Computed values

Calculations on NiAlNa2O4 (space group P2/m, #10) (2 GPa) with PBEsol+DMFT (remark: not the ground state) yield a largest lasting moment of a d shell in the paramagnet of 0.965 μB, a largest instantaneous moment of a d shell of 1.372 μB and a mass enhancement of the quasiparticles of 3.620.
Calculations on AlGa2Ni4Lu (space group R-3m, #166) ((10-10)-plane biaxial strain: +0.5%) with PBEsol+DMFT yield a largest lasting moment of a d shell in the paramagnet of 0.054 μB, a largest instantaneous moment of a d shell of 0.970 μB and a mass enhancement of the quasiparticles of 1.184.
Calculations on GaRhCr (space group P3m1, #156) with PBEsol+DMFT yield a largest lasting moment of a d shell in the paramagnet of 3.803 μB and a largest instantaneous moment of a d shell of 3.983 μB.
Calculations on V5Se2S2 (space group C2/m, #12) with PBEsol+DMFT yield a largest lasting moment of a d shell in the paramagnet of 0.300 μB, a largest instantaneous moment of a d shell of 1.900 μB and a mass enhancement of the quasiparticles of 1.356.
Calculations on Ni2Se3 (space group R-3) (-0.5% biaxial strain in the (0001) plane) with PBEsol+DMFT yield a largest lasting moment of a d shell in the paramagnet of 0.142 μB, a largest instantaneous moment of a d shell of 1.088 μB and a mass enhancement of the quasiparticles of 1.241.
Calculations on La2Rh4FeAs3 (space group P-4m2) with PBEsol+DMFT yield a largest lasting moment of a d shell in the paramagnet of 2.562 μB and a largest instantaneous moment of a d shell of 2.771 μB.
Calculations on VBaS3 (space group Pm-3m, #221) (2 GPa) with PBEsol+DMFT yield a largest lasting moment of a d shell in the paramagnet of 0.431 μB, a largest instantaneous moment of a d shell of 1.845 μB and a mass enhancement of the quasiparticles of 1.361.
With PBEsol+DMFT, we obtain for Ga2PbNi2 (space group P63/mmc, #194) a largest lasting moment of a d shell in the paramagnet of 0.026 μB, a largest instantaneous moment of a d shell of 0.969 μB and a mass enhancement of the quasiparticles of 1.153.
Calculations on Al3Cr (space group I4/mmm, #139) ([001] axis strained uniaxially by -2%) with PBEsol+DMFT (remark: not the ground state) yield a largest lasting moment of a d shell in the paramagnet of 2.003 μB and a largest instantaneous moment of a d shell of 2.661 μB.
With PBEsol+DMFT, we obtain for Pd5Pt2Fe3 (space group P4/mmm, #123) a largest lasting moment of a d shell in the paramagnet of 2.862 μB and a largest instantaneous moment of a d shell of 3.009 μB.
Calculations on Pd2TeSe6 (space group P-31m) with PBEsol+DMFT yield a largest lasting moment of a d shell in the paramagnet of 0.066 μB, a largest instantaneous moment of a d shell of 0.931 μB and a mass enhancement of the quasiparticles of 1.042.
With PBEsol+DMFT, we obtain for CoTaSc2 (space group Imm2, #44) ((010)-plane biaxial strain: +1%) a largest lasting moment of a d shell in the paramagnet of 0.263 μB, a largest instantaneous moment of a d shell of 1.465 μB and a mass enhancement of the quasiparticles of 1.155.
Calculations on CuNi2Pd4Co (space group P4mm, #99) ((001)-plane biaxial strain: +1%) with PBEsol+DMFT yield a largest lasting moment of a d shell in the paramagnet of 1.868 μB and a largest instantaneous moment of a d shell of 1.993 μB.
With PBEsol+DMFT, we obtain for Mn2Co5Pt (space group P4mm) (+1% biaxial strain in the (110) plane) a largest lasting moment of a d shell in the paramagnet of 3.512 μB and a largest instantaneous moment of a d shell of 3.684 μB.
With PBEsol+DMFT, we obtain for FeF2 (space group I4/mmm, #139) a largest lasting moment of a d shell in the paramagnet of 3.930 μB and a largest instantaneous moment of a d shell of 3.939 μB.
With PBEsol+DMFT, we obtain for AlW4Ti5 (space group P4/mmm, #123) a largest lasting moment of a d shell in the paramagnet of 0.158 μB, a largest instantaneous moment of a d shell of 1.618 μB and a mass enhancement of the quasiparticles of 1.075.
With PBEsol+DMFT, we obtain for Co4Mn3Ge (space group P4/mmm, #123) a largest lasting moment of a d shell in the paramagnet of 3.432 μB and a largest instantaneous moment of a d shell of 3.618 μB.
With PBEsol+DMFT, we obtain for Al2Pd2FeMnTi2 (space group P-4m2, #115) a largest lasting moment of a d shell in the paramagnet of 0.735 μB, a largest instantaneous moment of a d shell of 1.859 μB and a mass enhancement of the quasiparticles of 1.728.
Calculations on NbB2 (space group P63/mmc, #194) (in the WB2 lattice) with PBEsol+DMFT yield a largest lasting moment of a d shell in the paramagnet of 0.000 μB, a largest instantaneous moment of a d shell of 1.676 μB and a mass enhancement of the quasiparticles of 1.051.
Calculations on VHfO4 (space group C2/m, #12) ((001)-plane biaxial strain: +1.6%) with PBEsol+DMFT yield a largest lasting moment of a d shell in the paramagnet of 1.012 μB and a largest instantaneous moment of a d shell of 1.571 μB.
With PBEsol+DMFT, we obtain for CrBaS2 (space group P4/nmm, #129) ((001)-plane biaxial strain: -3%) a largest lasting moment of a d shell in the paramagnet of 3.668 μB and a largest instantaneous moment of a d shell of 3.828 μB.
Calculations on PdZr3Hf3Sb2 (space group P-62m, #189) ((0001)-plane biaxial strain: +3%) with PBEsol+DMFT yield a largest lasting moment of a d shell in the paramagnet of 0.028 μB, a largest instantaneous moment of a d shell of 0.886 μB and a mass enhancement of the quasiparticles of 1.002.
With PBEsol+DMFT, we obtain for Al3PtTi2 (space group P63/mmc, #194) a largest lasting moment of a d shell in the paramagnet of 0.424 μB, a largest instantaneous moment of a d shell of 1.684 μB and a mass enhancement of the quasiparticles of 1.326.
Calculations on FeNbSb (space group P63mc, #186) (in the HfFeSb lattice) with PBEsol+DMFT yield a largest lasting moment of a d shell in the paramagnet of 0.191 μB and a largest instantaneous moment of a d shell of 1.776 μB.
Calculations on Nb5Ba2O9 (space group P4/mmm, #123) with PBEsol+DMFT yield a largest lasting moment of a d shell in the paramagnet of 0.149 μB, a largest instantaneous moment of a d shell of 1.551 μB and a mass enhancement of the quasiparticles of 1.155.
With PBEsol+DMFT, we obtain for Ti5Si (space group R32, #155) (5 GPa) a largest lasting moment of a d shell in the paramagnet of 0.165 μB, a largest instantaneous moment of a d shell of 1.665 μB and a mass enhancement of the quasiparticles of 1.191.
Calculations on NiTi4Hf2Sb (space group Pm, #6) ((100) in-plane biaxial strain of +1.6%, no out-of-plane cell relaxation) with PBEsol+DMFT yield a largest lasting moment of a d shell in the paramagnet of 0.220 μB, a largest instantaneous moment of a d shell of 1.681 μB and a mass enhancement of the quasiparticles of 1.198.
Calculations on Ga5FeOs4 (space group P4/mmm, #123) ((110)-plane biaxial strain: +1.6%) with PBEsol+DMFT yield a largest lasting moment of a d shell in the paramagnet of 1.033 μB, a largest instantaneous moment of a d shell of 1.974 μB and a mass enhancement of the quasiparticles of 1.469.
Calculations on MnH2 (space group Fm-3m, #225) with PBEsol+DMFT yield a largest lasting moment of a d shell in the paramagnet of 1.962 μB and a largest instantaneous moment of a d shell of 2.607 μB.
With PBEsol+DMFT, we obtain for Pt2MnSc (space group P4/mmm, #123) a largest lasting moment of a d shell in the paramagnet of 3.653 μB and a largest instantaneous moment of a d shell of 3.783 μB.
With PBEsol+DMFT, we obtain for Sc2CoAs (space group Amm2) (+1.2% biaxial strain in the (010) plane) a largest lasting moment of a d shell in the paramagnet of 0.255 μB, a largest instantaneous moment of a d shell of 1.449 μB and a mass enhancement of the quasiparticles of 1.386.
With PBEsol+DMFT, we obtain for Sn2Pd9Hf (space group P4/mmm, #123) a largest lasting moment of a d shell in the paramagnet of 0.006 μB, a largest instantaneous moment of a d shell of 0.660 μB and a mass enhancement of the quasiparticles of 1.009.